Calculations on Cu substituting for Fe (CuFe) in Co1 Fe3 Nb2 [P63/mmc] (1/18 substitution) with r2SCAN yield a lattice constant a of 4.878 Å, a lattice constant c of 7.882 Å, a mean distance from the doped site to its 6 nearest neighbours of 2.464 Å and a change in volume per atom of -0.279 %. Calculations on As6 Co1 Pd1 [C2/m] with MACE-MPA-0 (machine-learned potential) yield a shear modulus (Hill average) of 57.36 GPa, a Young's modulus (Hill average) of 145.8 GPa, a Poisson's ratio (Hill average) of 0.271, a longitudinal speed of sound in a polycrystal of 5.240 km/s, a transverse speed of sound in a polycrystal of 2.938 km/s and an elastic Debye temperature of 363.5 K. With mBEEF, we obtain for Al4 Sc1 Y3 [P4/mmm] (remark: doubtful: it includes the strain energy of another functional's geometry) a formation energy of -0.45 eV per atom. With BLYP, we obtain for ordered In0.5Al0.5Se [C2/c] a theoretical smallest direct gap of 0.991 eV. Calculations on Cu2 La1 Ni2 Sc1 [P-3m1] with r2SCAN yield a formation energy of -0.26 eV per atom. Calculations on Cd substituting for Ga (CdGa) (site 2 of 2) in As2 Ga3 In1 Sb2 [C2] (1/12 substitution) with HSE06 yield a theoretical widest gap near the Fermi level of 0.535 eV and a theoretical gap between filled and empty levels of 0.000 eV. Calculations on Pb substituting for W (PbW) in MoPt2-type WPt2 (1/9 substitution) with r²SCAN+rVV10 yield a density of states within about 0.4 eV of the Fermi level of 0.489 states/eV per atom. With HSEsol, we obtain for neutral antisite La on the Ba sublattice (LaBa) in Ba1 La2 Se3 [P-3m1] (24 atoms per supercell) a density of states within about 0.4 eV of the Fermi level of 0.417 states/eV per atom. With PBEsol+DMFT, we obtain for a neutral B-on-Al antisite in Ti3AlB4 [Pmmm] (32-atom cell) a largest lasting moment of a d shell in the paramagnet of 0.107 μB and a largest instantaneous moment of a d shell of 1.582 μB. With r2SCAN, we obtain for a neutral C vacancy (VC) (site 2 of 2) in C6 Nb2 Sc3 Ta1 [C2/m] (36-atom cell, chemical potentials of the pure elements) a formation energy of 0.90 eV. Calculations on C1 Si7 [C2/m] with r²SCAN-L yield a volume of 18.7 Å³ per atom. With HSE12s, we obtain for Ag2 Cu1 In4(001) [C2/m] (16.2 Å thin film) (remark: doubtful: it includes the strain energy of another functional's geometry) a surface energy of 0.64 J/m².